Simulation summary

[DFT (r2SCAN)] AlTi₂Nb₂N₅ [I4/mmm], (0 0 1) face: surface energy = 1.2 J m-2
[DFT (r2SCAN)] manganese tetraboride (MnB₄) [P4₂/nmc], (1 0 1) face (remark: perhaps lowered by a distortion): surface energy = 1.1 J m-2
[DFT (r2SCAN)] Zn₃TiGe₂N₆ [Pna2₁], (1 0 0) face: surface energy = 1.7 J m-2
[r2SCAN+rVV10] thallium bismuth sulfide (TlBiS₂) [R-3m], (0001) face: surface energy = 0.3 J m-2
[r2SCAN+rVV10] CsRbK₂Pd₂P₄ [Amm2], (0 1 1) face: surface energy = 0.4 J m-2
[DFT (r2SCAN)] h-MgO [P63/mmc], (0001) surface: surface energy = 1.0 J m-2; vs lab value: MgO (Fm-3m): mean surface energy 1 J/m² (298 K)
[r2SCAN+rVV10] In₄GeTe₅ [I4/m], (2 1 1) face: surface energy = 0.4 J m-2
[DFT (r2SCAN)] CuBe₃BS₅ [C222₁], (5 1 0) face: surface energy = 0.6 J m-2